{"compound": "Ta3Ge", "space_group": "P42/n", "system": "dilute Sb solute", "method": "DFT (r2SCAN)", "ΔH_sol(Sb on Ge site) [eV]": 0.22, "heat of solution of antimony on the germanium sublattice at the solubility limit [eV]": 0.88, "volume change per Sb atom substituting for Ge [Å^3]": 7.4, "Sb–vacancy binding energy for Sb on the Ge site [eV]": 0.75}